{"formula": "monoclinic Cs2K5Mo3O13", "sg": "P2/c, monoclinic", "xc": "r²SCAN+U", "remark": "the magnetic order is undecided", "net magnetic moment μ [μB per atom]": 0.04}